DFT results

Calculations on V$_{\mathrm{H}}$ in orthorhombic C$_6$H$_7$N$_3$O$_3$ (space group #19) (4a (0.05, 0.38, 0.37)) with r2SCAN+rVV10 with HSE06 band edges yield a zero-phonon transition energy for hole capture by the q = -1 defect of 2.99 eV, a reorganisation energy λ for hole capture by a centre of charge -1 of 1.13 eV, an avg. phonon energy (h⁺ capture at q = -1) of 62 meV, a classical activation energy for non-radiative capture of a hole by the defect with charge -1 of 0.77 eV, a luminescence band maximum for radiative capture of a hole by the defect with charge -1 of 1.87 eV and a PL band width W(300 K) for hole capture by the -1 state of 0.68 eV.
With r2SCAN with HSE06 band edges, we obtain for As$_{\mathrm{Mg}}$ in orthorhombic As1 Mg2 N3 (space group #36) (remark: further charges may be stable) a zero-phonon energy for electron capture at a centre of charge +3 of 2.74 eV, a lattice reorganization energy λ (e⁻ capture, initial q = +3) of 1.26 eV, a mean energy of the phonons coupled to electron capture by a center of charge +3 of 49 meV, a Huang–Rhys factor (lower bound) for electron capture in the +3 charge state of 25.5, a classical barrier for nonradiative electron capture in the +3 charge state of 0.43 eV and an emission maximum assuming radiative electron capture by a center of charge +3 of 1.48 eV.
Calculations on La$_{\mathrm{Li}}$ in trigonal lithium metaniobate with r2SCAN with HSE06 band edges (remark: further charges may be stable) yield a zero-phonon energy for electron capture at a centre of charge +3 of 4.29 eV, a lattice reorganization energy λ (e⁻ capture, initial q = +3) of 1.04 eV, a mean energy of the phonons coupled to electron capture by a center of charge +3 of 63 meV, a Huang–Rhys factor (lower bound) for electron capture in the +3 charge state of 16.6, a classical barrier for nonradiative electron capture in the +3 charge state of 2.53 eV and an emission maximum assuming radiative electron capture by a center of charge +3 of 3.25 eV.
Calculations on Fe$_{\mathrm{Mg}}$ in trigonal Mg2 N2 Sr1 (space group #164) with r2SCAN with HSE06 band edges yield a zero-phonon transition energy for hole capture by the q = 0 defect of 1.91 eV, a reorganisation energy λ for hole capture by a centre of charge 0 of 1.00 eV, an avg. phonon energy (h⁺ capture at q = 0) of 35 meV, a Huang–Rhys factor (lower bound) for hole capture in the 0 charge state of 29.0, a classical activation energy for non-radiative capture of a hole by the defect with charge 0 of 0.21 eV and a luminescence band maximum for radiative capture of a hole by the defect with charge 0 of 0.91 eV.